{"compound": "dicalcium silicide (Ca2Si)", "space_group": "#225", "method": "r2SCAN+rVV10", "dω/dP of the highest-frequency Γ-point mode [cm⁻¹ per GPa]": 9.30, "−∂ln ω/∂ln V of the highest-frequency phonon at Γ": 1.61, "pressure coefficient of the highest-frequency Raman mode [cm⁻¹ per GPa]": 5.23, "minimum Grüneisen parameter of zone-center modes above 50 cm⁻¹": 1.07, "hydrostatic bulk modulus [GPa]": 40, "highest zone-centre vibrational wavenumber excluding the longitudinal-optical (LO) shift [cm-1]": 230}